Computed values

Cd3CuO4 (C2/m) was studied in PBE+D3(BJ), where its electronic DOS in a window of about ±0.2 eV centered on the Fermi energy equals 0.252 states/eV per atom, its degree of spin polarisation around E_F equals -88.45 % and its maximum atom-resolved spin moment equals 0.566 μB. Ge2NiPd (Pmn2_1) (-2.4% equibiaxial strain in (001)) was studied in DFT-PBEsol, where its electronic DOS in a window of about ±0.2 eV centered on the Fermi energy equals 0.329 states/eV per atom, its strain energy equals 11.25 meV per atom and its average in-plane stress (tensile positive) equals -5.051 GPa. Within DFT-PBE, CuH2InO2 (P-4m2) (under an applied pressure of 2 GPa) (remark: doubtful) is found to have an electronic DOS in a window of about ±0.2 eV centered on the Fermi energy of 0.104 states/eV per atom. Within DFT-PBE, MgGeSi2P4 (I-4) is found to have an electronic DOS in a window of about ±0.2 eV centered on the Fermi energy of 0.187 states/eV per atom. C54-Si2Ti was studied in rSCAN, where its electronic DOS in a window of about ±0.2 eV centered on the Fermi energy equals 0.336 states/eV per atom. Zr2TiPtSi4 (Pm) (-1% biaxial strain in the (100) plane) was studied in DFT-PBE, where its electronic DOS in a window of about ±0.2 eV centered on the Fermi energy equals 0.463 states/eV per atom, its strain energy equals 2.224 meV per atom and its average in-plane stress (tensile positive) equals -2.101 GPa. CsCl-type InSb was studied in revPBE, where its electronic DOS in a window of about ±0.2 eV centered on the Fermi energy equals 0.599 states/eV per atom and its average electron speed at the Fermi level equals 11.29 10⁵ m/s. TaNbP2 (Pmm2) (-0.5% uniaxial strain along [100]) was studied in DFT (LDA), where its electronic DOS in a window of about ±0.2 eV centered on the Fermi energy equals 0.183 states/eV per atom, its strain energy equals 0.292 meV per atom and its uniaxial stress σ (positive in tension) equals -1.153 GPa. Al5In2 (C2/m) (-1% equibiaxial strain in (100)) was studied in DFT (LDA), where its electronic DOS in a window of about ±0.2 eV centered on the Fermi energy equals 0.409 states/eV per atom, its strain energy equals 0.819 meV per atom and its average in-plane stress (tensile positive) equals -0.696 GPa. NiPtSi2 (Pmn2_1) (+4.5% biaxial strain parallel to (010), zero out-of-plane strain) was studied in DFT (LDA), where its electronic DOS in a window of about ±0.2 eV centered on the Fermi energy equals 0.366 states/eV per atom. BiFeO6Pb2 (Fm-3m) (under an applied pressure of 4 GPa) was studied in r2SCAN+rVV10, where its electronic DOS in a window of about ±0.2 eV centered on the Fermi energy equals 0.084 states/eV per atom, its degree of spin polarisation around E_F equals 30.48 % and its maximum atom-resolved spin moment equals 3.982 μB. A sheet of HfSn2Te3S2Se was studied in DFT (r2SCAN), where its electronic DOS in a window of about ±0.2 eV centered on the Fermi energy equals 0.204 states/eV per atom. Within DFT-PBE, B4VY (Pmmm) (lattice parameters set to YNbB4 values) is found to have an electronic DOS in a window of about ±0.2 eV centered on the Fermi energy of 0.291 states/eV per atom. Within DFT-PBEsol, Co2Fe3Mn (P-3m1) (+1.5% equibiaxial strain in (0001)) is found to have an electronic DOS in a window of about ±0.2 eV centered on the Fermi energy of 0.966 states/eV per atom, a degree of spin polarisation around E_F of 31.26 %, a maximum atom-resolved spin moment of 2.557 μB, a strain energy of 6.131 meV per atom and an average in-plane stress (tensile positive) of 6.026 GPa. C3GeTa4 (P-43m) was studied in DFT (LDA), where its electronic DOS in a window of about ±0.2 eV centered on the Fermi energy equals 0.363 states/eV per atom. Within DFT-PBE, GaPb (R-3m) is found to have an electronic DOS in a window of about ±0.2 eV centered on the Fermi energy of 0.453 states/eV per atom and an average electron speed at the Fermi level of 12.04 10⁵ m/s. Within DFT-PBEsol, B2 MgAg (Pm-3m) (+1.5% biaxial strain in the (111) plane) is found to have an electronic DOS in a window of about ±0.2 eV centered on the Fermi energy of 0.290 states/eV per atom, an average electron speed at the Fermi level of 12.80 10⁵ m/s, a strain energy of 4.255 meV per atom and an average in-plane stress (tensile positive) of 2.482 GPa. Mo5W2 (C2/m) ([001] axis strained uniaxially by -1.5%) was studied in optB88-vdW, where its electronic DOS in a window of about ±0.2 eV centered on the Fermi energy equals 0.578 states/eV per atom. Within MS2, CaCu5-type LaNi5 (P6/mmm) is found to have an electronic DOS in a window of about ±0.2 eV centered on the Fermi energy of 0.662 states/eV per atom, a degree of spin polarisation around E_F of -51.83 % and a maximum atom-resolved spin moment of 0.473 μB. HfNbO6PbSr (F-43m) was studied in DFT-PBE, where its electronic DOS in a window of about ±0.2 eV centered on the Fermi energy equals 0.342 states/eV per atom. PPb2ScSe6 (Fm-3m) was studied in DFT-PBEsol, where its electronic DOS in a window of about ±0.2 eV centered on the Fermi energy equals 0.577 states/eV per atom. Cu3Au-type Ni3Pt was studied in DFT (r2SCAN), where its electronic DOS in a window of about ±0.2 eV centered on the Fermi energy equals 1.242 states/eV per atom, its average electron speed at the Fermi level equals 2.932 10⁵ m/s, its degree of spin polarisation around E_F equals -75.35 % and its maximum atom-resolved spin moment equals 0.853 μB. Within DFT-PBE, TiGe2 (Cmcm) is found to have an electronic DOS in a window of about ±0.2 eV centered on the Fermi energy of 0.343 states/eV per atom and a ΔE relative to Fddd of 10.66 meV per atom. CW (P6_3mc) (-1% equibiaxial strain in (0001)) was studied in TPSS, where its electronic DOS in a window of about ±0.2 eV centered on the Fermi energy equals 0.416 states/eV per atom.